* C6H4BCl3N2S (space group C2/m): rVV10 VRH shear modulus G 4.72 GPa, E_Hill 12.74 GPa, polycrystalline Poisson's ratio ν (Hill average) 0.349
* Nd-Fe-Sn compound Nd3FeSn (space group Pm-3m), at the lattice parameters of Sc3FeSn: MVS (remark: doubtful) near-Fermi-level density of states (DOS, window half-width ≈ 0.2 eV) 1.419 states/eV per atom, spin polarization P close to the Fermi level 69.68 %, max. atomic spin moment ms 3.280 μB
* TaNbO5 (tantalum niobium oxide) (space group Pm), at 10 gigapascals: DFT (PBEsol) volume 12.1 Å³/atom
* UBi2O6 (uranium bismuth oxide) (space group P-3m1), +1% biaxial strain parallel to (0001): r2SCAN meta-GGA volume 14.0 Å³/atom
* Sr2ScNbO6 (space group P4/mcc): DFT (PBEsol) (remark: doubtful) conduction-band effective mass 0.87 m0
* Ba6SnO8 (barium tin oxide) (space group Fm-3m), -3% biaxial strain parallel to (001): HSE06 hybrid DFT theoretical band-gap energy 2.81 eV
* NbGeO4 (space group I-4): HSE06 hybrid DFT volume 22.0 Å³/atom
* YC12 (yttrium carbide) (space group Fm-3m): DFT (PBEsol) near-Fermi-level density of states (DOS, window half-width ≈ 0.4 eV) 0.296 states/eV per atom
* Hf2N (hafnium nitride) (space group I41/amd): DFT (PBEsol) reflectivity R(λ = 589 nm) 51.44 %, n at 589 nm 2.956, optical constant k at λ = 589 nm 2.950, n at 193 nm 2.351, optical constant k at λ = 193 nm 1.773
* MgHfO3 (magnesium hafnium oxide) (space group P4mm): SevenNet-0 (machine-learned potential) wavenumber of the lowest-lying optical phonon at the Brillouin zone centre (negative if imaginary) 58.70 cm-1
* Mg-Rh-Pd-Ag compound Mg4RhPd2Ag (space group R-3m), +3% biaxial strain parallel to (0001): r2SCAN+rVV10 near-Fermi-level density of states (DOS, window half-width ≈ 0.2 eV) 0.414 states/eV per atom
* ZnRhF6 (space group R-3): DFT-LDA near-Fermi-level density of states (DOS, window half-width ≈ 0.4 eV) 0.655 states/eV per atom, spin polarization P close to the Fermi level -47.39 %, max. atomic spin moment ms 0.627 μB
* SnSiO4 (space group Cmmm): AM05 volume 10.2 Å³/atom
* Cu2Sc2Se2TeS (space group P1): PET-OMAD-S (machine-learned potential) volume 20.2 Å³/atom
* ZrSnS2Se2 (space group P-3m1): DFT-LDA hole effective mass mh* harmonically averaged over directions 0.300 m0
* Hf-Ta-Nb compound HfTa3Nb4 (space group P4/mmm): DFT (PBEsol) theoretical band-gap energy 0.00 eV